crystal	symmetry	system	theory	remark	low-frequency dielectric constant	measured
α-calcium fluoride	-	-	DFT-PBEsol	-	7.8	static permittivity = 6.85 (audio frequency)
tetragonal barium aluminum tantalate	P4/mmm	+2% biaxial strain in the (001) plane	DFT-PBEsol	doubtful	102.8	-
tetragonal HfSnO₄	I4₁/amd	-	DFT-PBEsol	-	26.8	-
BeZn2S2Te	Imm2	-	DFT-PBE	-	10.0	-
cubic zinc selenide	-	-	DFT (LDA)	doubtful	10.1	static permittivity = 9.2 (300 K)
monoclinic HfSi₃O₈	P2	-	DFT-PBE	-	18.6	-
cubic lithium hydride	Fm3̄m	+1% uniaxial strain along [111]	DFT-PBE	-	15.1	unstrained LiH (Fm-3m): static permittivity = 12.9 (298 K, 7Li isotope)
hexagonal ordered W₀.₅Mo₀.₅SSe	P6̄m2	+0.5% biaxial strain in the (0001) plane	PBE+D3(BJ)	doubtful	13.3	-
Sc3Al5N8	Pm	-	DFT-PBEsol	-	11.3	-
Al4P3As	R3m	+3% shear strain between [0001] and [11-20]	DFT-PBE	-	10.7	-
SnS2	Fd-3m	-	DFT-PBE	doubtful	14.0	SnS2 (P-3m1): static permittivity = 17.8 (in the basal plane, infrared reflectivity)
ScSbO4	Cmmm	+5.4% shear strain between [001] and [010]	DFT-PBE	-	15.5	-